formula & space group & method & main component Vzz of the EFG tensor at Zr [×10²¹ V/m²] & asymmetry parameter of the electric field gradient at Zr & abs(CQ) for Zr [MHz] & highest zero-field quadrupole resonance frequency of the Zr nuclei [MHz] & main component Vzz of the EFG tensor at Ti [×10²¹ V/m²] & asymmetry parameter of the electric field gradient at Ti \\
\hline
AuTiZr2 & P42/mmc & DFT (r2SCAN) & 15.4 & 0.00 & 65.6 & 19.7 & 0.23 & 0.00 \\